amorphous SiO<sub>2</sub> with 4.1 OH/nm², reaction O-H* + Ru(EtCp)(dmpd) → O-Ru(EtCp)* + Hdmpd (Ru(EtCp)(dmpd) = (2,4-dimethylpentadienyl)(ethylcyclopentadienyl)ruthenium) at a full inhibitor layer of (dimethylamino)trimethylsilane (bound by SiMe3(NMe2) + H* → SiC3H9* + C2H7N; 2.8 per nm²), less one molecule per cell,, in-plane cell area 1.45 nm², pressure of the gas 10 Pa by transition-state theory on r2SCAN+rVV10 (remark: not checked against measurements; from a constrained structure, not a true saddle; one patch of a glass that a learned potential made; the slab has a lower form; the top may be a constrained point on the way into the layer; with estimated vibrations) -> Arrhenius activation energy E<sub>a</sub> with the adsorbed state as initial state, T = 250 °C 1.72 eV, log10 of the prefactor of the reaction from the adsorbed state in s⁻¹ at 250 °C 13.4, log10 of the rate constant from the adsorbed state in s⁻¹ at 250 °C -3.2, base-10 logarithm of the reverse rate coefficient in s⁻¹ at 250 °C 3.4, log10 of the probability of reaction per gas-surface collision at 250 °C -15.7
single Cl-for-Ru substitution 1.3 Å under the terminating Al plane of RuAl(100) by r2SCAN+rVV10 on rescaled rev-vdW-DF2 geometries (remark: the same calculation in rev-vdW-DF2 missed its lab check on pure metals; metastable, as the impurity lies over 1 eV lower away from the site) -> Cl_Ru defect formation energy with chemical potentials fixed by gas-phase HCl minus ½ H<sub>2</sub> for Cl and the elemental solid for Ru 4.25 eV, segregation energy ΔE<sub>seg</sub> referenced to a like site 4.3 Å beneath the surface (negative values favour this site) 0.63 eV
cleavage of the Si–Ge bond by aqueous OH⁻ in the SiH<sub>2</sub>(OH)-Ge(SiH<sub>3</sub>)<sub>3</sub> cluster model of SiGe, 3 extra explicit H2O, [etchant] = 1 M, direct route, no adduct by r2SCAN-D4/SMD//B3LYP-D4 (remark: this method missed its lab check) -> Gibbs free energy of the reactant complex relative to the separated reactants at 25 °C -19.8 kJ/mol, relative free energy of the first TS at 25 °C (Si–O formation, Si–Ge rupture and H transfer, separated reactants taken as zero) 39.0 kJ/mol, ΔG(INT) relative to isolated reactants (bond cleaved, new group on central atom, T = 25 °C) -59.9 kJ/mol, TS2 free energy referenced to the free reactants (H-transfer step, T = 25 °C) -37.0 kJ/mol, relative Gibbs energy of the post-reaction complex (25 °C, separated reactants as zero) -76.7 kJ/mol
the (-311) twin boundary in β-Ga2O3 by PBEsol (remark: not checked against measurements) -> GB energy 0.951 J/m2